Simulation summary

[binary-encounter-Bethe (BEB) theory on Hartree-Fock orbitals with an ωB97M-V threshold] gaseous AsHF2, name: difluoroarsine (remark: not checked against measurements): peak total electron-impact ionization cross section = 5.24 Å², electron energy at the peak of the ionization cross section = 96 eV
[r²SCAN+rVV10] charge-compensated Al/Gd co-doped polar orthorhombic HfO2 (Pca2_1) with Al on 3.12% and Gd on 3.12% of cation sites and vacancies on 1.56% of O sites, σ = 0, Hf30AlGdO63 SQS (one configuration), monodomain, direction 1 = longest axis, direction 3 = +P defined from the fluorite structure (remark: not checked against measurements): piezoelectric constant d33 = -2.2 pm/V, piezoelectric constant d31 = -3.5 pm/V, piezoelectric constant d32 = -1.6 pm/V, piezoelectric constant d15 = -2.7 pm/V, piezoelectric constant d24 = 7.7 pm/V, piezoelectric constant d33,f of a clamped film (along c) = -3.67 pm/V
[harmonic free energies on rev-vdW-DF2] AlF adlayer on the Ir(111) surface, periodic surface cell of 1.03 square nanometres (remark: not checked against measurements; rough, and ignores reactions): equilibrium coverage (200 °C, under 10 Pa of AlF) = 14.5 per nm², equilibrium coverage (300 °C, under 10 Pa of AlF) = 13.6 per nm², equilibrium coverage (400 °C, under 10 Pa of AlF) = 11.6 per nm²
[PBEsol on HSE06 geometries] Si (silicon), O–Pt complex (O_i–Pt_Si), charge -1, spin 1/2, about Cs symmetry, nucleus: Si with 4 Si at 2.32 to 2.37 Å, 3.86 Å from the atom with the most spin, mean of 2 alike (remark: not a gapped ground state in this method; sensitive to the k-mesh): net spin on the atom (in its Voronoi cell) = 0.015 electrons
[HSE06 on r²SCAN geometries] amorphous In-Ga-Zn oxide (In:Ga:Zn = 2:1:3), Zn atom (neighbours O at 1.90, 1.92 and 1.94 Å; nearest metal In at 2.64 Å; 3.81 Å from the defect) at an O vacancy (charge +1; the missing O was bonded to 3 In and 1 Zn; nearest metals In at 2.3 Å, In at 2.4 Å, Zn at 2.5 Å, In at 2.8 Å and Ga at 3.0 Å) (remark: not checked against measurements; a learned potential made the glass; the isotropic part lacks core polarization; this form is never the stable one in HSE06): isotropic ⁶⁷Zn hyperfine coupling = 30.4 MHz, principal ⁶⁷Zn hyperfine value (smallest in size) = 17.3 MHz, principal ⁶⁷Zn hyperfine value (middle in size) = 23.3 MHz, principal ⁶⁷Zn hyperfine value (largest in size) = 50.5 MHz
[RPBE//rev-vdW-DF2] orthorhombic NiSi (nickel monosilicide) in Pnma, (102)-oriented surface, outer planes as cut: Ni/Si/Ni/Ni at depths of 0.0/0.1/0.6/1.3 Å, axes: 5.2 × 3.4 × 5.6 Å (remark: not checked against measurements): work function = 4.26 eV; vs lab value: NiSi (Pnma): work function = 4.7 eV
[DD-RSH-CAM] tetragonal GeSi3 in P-4m2, Pt atom occupying a Ge lattice site (Pt_Ge), ordered alloy: distance from the Pt atom to its nearest neighbour, Si (charge +1) = 2.34 Å, displacement of the Pt atom from the lattice site (charge +1) = 0.04 Å, distance from the Pt atom to its nearest neighbour, Si (charge 0) = 2.33 Å, displacement of the Pt atom from the lattice site (charge 0) = 0.03 Å, distance from the Pt atom to its nearest neighbour, Si (charge -1) = 2.32 Å, displacement of the Pt atom from the lattice site (charge -1) = 0.03 Å
[r²SCAN + T-matrix and Boltzmann transport] baddeleyite-type hafnia, C atom occupying an O lattice site (C_O), 3-fold O site, q = +4, relaxed to an off-site C_i–V_O-like geometry, no phonon–carrier scattering, defect density 1e20 cm⁻³ (remark: this method missed its lab check on dopants that give free carriers; the defect's scattering is probably a little low; the host's anharmonic force constants fit less well than usual): mean phonon-defect scattering rate from the force-constant change alone (1.5 THz) = 16 ns⁻¹, mean phonon-defect scattering rate from the force-constant change alone (2 THz) = 59 ns⁻¹, mean phonon-defect scattering rate from the force-constant change alone (3 THz) = 110 ns⁻¹, mean phonon-defect scattering rate from the force-constant change alone (4 THz) = 130 ns⁻¹, mean phonon-defect scattering rate from the force-constant change alone (6 THz) = 160 ns⁻¹, mean phonon-defect scattering rate from the force-constant change alone (8 THz) = 180 ns⁻¹
[HSE06 on r²SCAN geometries] amorphous InGaZnO4 of low density (5.53 g/cm³), O atom (bonded to 1 In and 3 Zn; 2.84 Å from the defect) at an O vacancy (charge 0; the missing O was bonded to 1 In, 1 Ga and 1 Zn; nearest metals Zn at 2.2 Å, In at 2.2 Å, Ga at 2.6 Å, Zn at 3.2 Å and Zn at 3.3 Å) (remark: such values missed their lab check; a learned potential made the glass; it may ionize in a larger cell): quadrupole coupling C_Q of ¹⁷O = 2.95 MHz
[r²SCAN + Boltzmann transport with a constant mean free path] orthorhombic Pd2B in Pnnm, relaxed using the r2SCAN functional, c the shortest axis and b the longest (remark: this method missed its lab check; so anisotropic that a polycrystal's value can lie far from the mean): ordinary weak-field Hall coefficient at 295 K (negative if electron-like) (field along a) = 2.24 ×10⁻¹⁰ m³/C, ordinary weak-field Hall coefficient at 295 K (negative if electron-like) (field along b) = -0.939 ×10⁻¹⁰ m³/C, ordinary weak-field Hall coefficient at 295 K (negative if electron-like) (field along c) = 1.01 ×10⁻¹⁰ m³/C, ordinary weak-field Hall coefficient at 295 K (negative if electron-like) (averaged over directions) = 0.769 ×10⁻¹⁰ m³/C
[one-shot HSE06 on r²SCAN+rVV10 orbitals and geometries] substrate-free Hf0.5Zr0.5O2 film 5 cation layers thick, cut parallel to the (111) plane of the monoclinic P21/c crystal, layered Hf/Zr ordering, 4 adsorbed HF per face, 49 Å² surface cell (remark: not checked against measurements; sensitive to the arrangement of H; the k-mesh can miss a band edge): electron affinity (from the bulk band edge, face with the higher vacuum level) = 2.85 eV, electron affinity (from the bulk band edge, face with the lower vacuum level) = 2.79 eV
[DFT (LDA)] polar orthorhombic (Pca21) HfO2 with Be on 6.25% of the cation sites and compensating vacancies on 3.12% of the O sites, stress-free, one quasi-random Hf30Be2O62 cell (remark: not checked against measurements): Hill bulk modulus = 217 GPa, Hill shear modulus = 100 GPa